Task: estimate the SevenNet-l3i5 (machine-learned potential) result for Ba2MgN6Ge6O6 (R-3).
Answer: lowest zone-centre optic mode frequency (negative when imaginary) 47.52 cm^-1

Q: What does DFT-HSE06 give for HfPd2In (P4/mmm) (+1.6% biaxial strain in the (001) plane)?
A: The lowest zone-centre optic mode frequency (negative when imaginary) is 79.94 cm^-1.

Task: estimate the MACE-MPA-0 (machine-learned potential) result for CdK$_{2}$GeTe$_{4}$ (I-42m, #121).
Answer: lowest zone-centre optic mode frequency (negative when imaginary) 34.41 cm^-1

Task: estimate the PET-OMAD-S+D3(BJ) (machine-learned potential) result for CSe2 (P42/mnm) (at 0.5 GPa).
Answer: lowest zone-centre optic mode frequency (negative when imaginary) 35.86 cm^-1

Q: What does DFT-PBEsol give for ScSrS$_{2}$ (R-3m, #166)?
A: The lowest zone-centre optic mode frequency (negative when imaginary) is 146.9 cm^-1.

Q: What does MACE-MPA-0 (machine-learned potential) give for VTa$_{3}$N$_{5}$ (Cm, #8)?
A: The lowest zone-centre optic mode frequency (negative when imaginary) is 68.03 cm^-1.

Q: What does DFT-PBEsol give for Au$_{5}$PtMnFe (Pmm2, #25)?
A: The lowest zone-centre optic mode frequency (negative when imaginary) is 48.61 cm^-1.

Q: What does PET-OMat-S (machine-learned potential) give for Zr10NbW (P-1)?
A: The lowest zone-centre optic mode frequency (negative when imaginary) is 36.06 cm^-1.

Task: estimate the DFT-r2SCAN result for TaHfK$_{2}$O$_{6}$ (P4/mmm, #123).
Answer: lowest zone-centre optic mode frequency (negative when imaginary) 31.20 cm^-1

Q: What does PET-OMat-S (machine-learned potential) give for AlCoMg$_{2}$ (P6$_{3}$/mmc, #194)?
A: The lowest zone-centre optic mode frequency (negative when imaginary) is 116.2 cm^-1.

Q: What does DFT (LDA) give for YNaTlCsCl$_{6}$ (F-43m, #216)?
A: The lowest zone-centre optic mode frequency (negative when imaginary) is -63.95 cm^-1.

Task: estimate the DFT-r2SCAN result for Sn$_{2}$Pd$_{5}$ (P4/mmm, #123).
Answer: lowest zone-centre optic mode frequency (negative when imaginary) 90.03 cm^-1

Q: What does PET-OMAD-S (machine-learned potential) give for Ga$_{3}$Zn$_{3}$Cd$_{2}$ (R32, #155)?
A: The lowest zone-centre optic mode frequency (negative when imaginary) is 34.05 cm^-1.

Task: estimate the PET-MAD-S 1.6 (machine-learned potential) result for Al$_{7}$Ag$_{2}$Y$_{3}$ (R-3m, #166).
Answer: lowest zone-centre optic mode frequency (negative when imaginary) 84.42 cm^-1

Q: What does DFT-r2SCAN give for MnFe6 (C2/m) (remark: not the ground state; doubtful: it relaxed to a cell whose proportions differ from the given one's by over 8%)?
A: The lowest zone-centre optic mode frequency (negative when imaginary) is -40.03 cm^-1.

Task: estimate the rVV10 result for Pt$_{2}$VSSe$_{5}$ (P3m1, #156).
Answer: lowest zone-centre optic mode frequency (negative when imaginary) 28.00 cm^-1

Task: estimate the PET-OMat-S (machine-learned potential) result for Pd$_{6}$AlHf (P4/mmm, #123).
Answer: lowest zone-centre optic mode frequency (negative when imaginary) 56.19 cm^-1

Task: estimate the PET-OMAD-S (machine-learned potential) result for In4Ga2P3As3 (P3m1).
Answer: lowest zone-centre optic mode frequency (negative when imaginary) 30.04 cm^-1

Task: estimate the PET-OMat-S (machine-learned potential) result for NiPtIrSi$_{3}$ (Pmm2, #25).
Answer: lowest zone-centre optic mode frequency (negative when imaginary) 16.08 cm^-1

Q: What does SevenNet-0 (machine-learned potential) give for CrCdTlCl$_{6}$ (P312, #149)?
A: The lowest zone-centre optic mode frequency (negative when imaginary) is 34.70 cm^-1.

Task: estimate the EAM (force field) result for Cu$_{3}$Ti$_{4}$ (I4/mmm, #139).
Answer: lowest zone-centre optic mode frequency (negative when imaginary) 97.43 cm^-1

Q: What does SevenNet-0+D3(BJ) (machine-learned potential) give for C$_{5}$H$_{5}$NO$_{3}$ (Pnma, #62)?
A: The lowest zone-centre optic mode frequency (negative when imaginary) is -103.0 cm^-1.

Q: What does PET-OMat-S (machine-learned potential) give for Mn$_{2}$N (Pnnm, #58)?
A: The lowest zone-centre optic mode frequency (negative when imaginary) is 154.3 cm^-1.

Task: estimate the DFT-PBEsol result for TaLaPb$_{2}$O$_{6}$ (R-3, #148).
Answer: lowest zone-centre optic mode frequency (negative when imaginary) 56.40 cm^-1

Q: What does SevenNet-0 (machine-learned potential) give for Ga$_{2}$Au$_{2}$Y (P4/nmm, #129)?
A: The lowest zone-centre optic mode frequency (negative when imaginary) is 24.33 cm^-1.

Task: estimate the DFT-PBEsol result for AlZnAsSe (R3m, #160).
Answer: lowest zone-centre optic mode frequency (negative when imaginary) 60.62 cm^-1

Task: estimate the rVV10 result for C$_{14}$H$_{10}$In$_{2}$Cl$_{4}$O$_{4}$ (P-1, #2) (with the lattice vectors of C$_{14}$H$_{10}$Al$_{2}$Cl$_{4}$O$_{4}$).
Answer: lowest zone-centre optic mode frequency (negative when imaginary) 42.06 cm^-1

Task: estimate the DFT-r2SCAN result for Ni$_{12}$LaB$_{6}$ (R-3m, #166).
Answer: lowest zone-centre optic mode frequency (negative when imaginary) 107.0 cm^-1

Q: What does CHGNet 0.3.0 (machine-learned potential) give for TaNi$_{2}$LuO$_{6}$ (R3, #146)?
A: The lowest zone-centre optic mode frequency (negative when imaginary) is 102.4 cm^-1.

Task: estimate the rVV10 result for layered monoclinic GeS$_{2}$.
Answer: lowest zone-centre optic mode frequency (negative when imaginary) 22.44 cm^-1

Task: estimate the PET-OMat-S+D3(BJ) (machine-learned potential) result for C$_{20}$H$_{12}$N$_{4}$S$_{4}$ (C2/c, #15) (under 1 GPa).
Answer: lowest zone-centre optic mode frequency (negative when imaginary) 35.81 cm^-1

Task: estimate the PET-OMat-S (machine-learned potential) result for FeVO4 (Cmmm).
Answer: lowest zone-centre optic mode frequency (negative when imaginary) -305.3 cm^-1